Calculated properties

LiAlGeTe4 [I-4] was studied in r2SCAN+rVV10, where its compression modulus equals 26 GPa. Zr2NbN3 [I4/mmm] was studied in r²SCAN, where its compression modulus equals 273 GPa. Within r²SCAN, Ir9Zn5GaSi3 [P3m1] is found to have a compression modulus of 261 GPa. Within r²SCAN, Sc7Ta2N7 [P4/nmm] is found to have a compression modulus of 205 GPa.